Simulation summary

r2SCAN predicts that CmCl3 (P63/m) (evaluated at temperature T = 300 K) has a cubic-to-harmonic force ratio in percent at classical thermal displacements of 16, a four-phonon share of heat-carrying phonon scattering in per cent of 5 and a 100 × κC/(κP + κC) of 10.
r2SCAN predicts that YAlTiO5 (Pbam) (evaluated at temperature T = 300 K) has a cubic-to-harmonic force ratio in percent at classical thermal displacements of 13, a four-phonon share of heat-carrying phonon scattering in per cent of 4 and a 100 × κC/(κP + κC) of 10.
r2SCAN+rVV10 predicts that Sr2ScGaSe5 (Cmc21) (at 600 K) has a cubic-to-harmonic force ratio in percent at classical thermal displacements of 28, a four-phonon share of heat-carrying phonon scattering in per cent of 14 and a 100 × κC/(κP + κC) of 21.
r2SCAN predicts that CaAl2S4 (Fddd) (evaluated at temperature T = 300 K) has a cubic-to-harmonic force ratio in percent at classical thermal displacements of 16, a four-phonon share of heat-carrying phonon scattering in per cent of 7 and a 100 × κC/(κP + κC) of 22.
r2SCAN predicts that Na2Er2O(BO3)2 (P21/c) (evaluated at temperature T = 300 K) has a cubic-to-harmonic force ratio in percent at classical thermal displacements of 14, a four-phonon share of heat-carrying phonon scattering in per cent of 15 and a 100 × κC/(κP + κC) of 32.
r2SCAN gives Mn2VSe4 (C2/m) (evaluated at temperature T = 600 K) a cubic-to-harmonic force ratio in percent at classical thermal displacements of 30, a four-phonon share of heat-carrying phonon scattering in per cent of 14 and a 100 × κC/(κP + κC) of 19.
r2SCAN+rVV10 predicts that BaP (Pbca) (evaluated at temperature T = 300 K) has a cubic-to-harmonic force ratio in percent at classical thermal displacements of 21, a four-phonon share of heat-carrying phonon scattering in per cent of 7 and a 100 × κC/(κP + κC) of 4.
r2SCAN gives LaY3V4O16 (C222) (evaluated at temperature T = 600 K) a cubic-to-harmonic force ratio in percent at classical thermal displacements of 19, a four-phonon share of heat-carrying phonon scattering in per cent of 14 and a 100 × κC/(κP + κC) of 25.